{"formula": "Si3N4(0001) (β phase, NH2: 6.0 nm⁻², NH: 6.0 nm⁻²)", "case": "surface N atom (bonded to H and Si, and to Si of the adsorbate; donating an H bond to N; level with the adsorbate-free surface's top heavy atom) beside the adsorbed product of the step N-SiH2Cl* + N2H4 → N-SiH2(NHNH2)* + HCl (earlier: SiH2Cl2 binds at N-H and loses Cl as HCl), coverage 0.67 × 10¹⁴ cm⁻²", "xc": "r²SCAN+rVV10", "remark": "the product may have lower forms", "bond length N-H [Å]": 1.02, "bond length N-Si [Å]": 1.73, "bond length N-Si (to the adsorbate) [Å]": 1.70, "hydrogen-bond length from H to its acceptor (donated to N) [Å]": 2.02}
{"formula": "Ti3AlC(001)/a-HfO2/Ti3AlC(001) stack", "case": "added O atom (bonded to 1 Al at 1.84 Å and 4 Ti at 2.03 to 2.08 Å; 4.0 Å into the electrode from the electrode's outer plane) at interstitial O (4.0 Å into the electrode from the electrode's outer plane) in a stack", "xc": "r²SCAN ΔSCF", "remark": "atoms' shifts narrowly missed their lab check; one small model of the interface; the stack's own moments are left out", "core-level O 1s binding energy (from the Fermi level, calibrated to one measured line) [eV]": 531.62}